First-principles data

BaCl2·H2O (Pnma), chlorine vacancy (VCl), site 4c at 0.4 0.25 0.38 / r2SCAN with HSE06 band edges / free-to-bound emission linewidth at 300 K (hole capture in charge state 0) 0.57 eV
monoclinic GeP, carbon at the phosphorus position (CP), site 4i at 0.34 0 0.32 / r2SCAN+rVV10 with HSE06 band edges / spectral width of the emission at T = 300 K (e⁻ capture, initial q = 0) 0.24 eV
BaB2Se4 (Cccm), bromine at the selenium position (BrSe), site 8l at 0.25 0.89 0 / r2SCAN+rVV10 with HSE06 band edges / free-to-bound emission linewidth at 300 K (hole capture in charge state 0) 0.35 eV
PtP2O6 (Pmna), O vacancy, site 8i at 0.11 0.26 0.83 / r2SCAN with HSE06 band edges (remark: further charges may be stable) / free-to-bound emission linewidth at 300 K (hole capture in charge state -1) 0.76 eV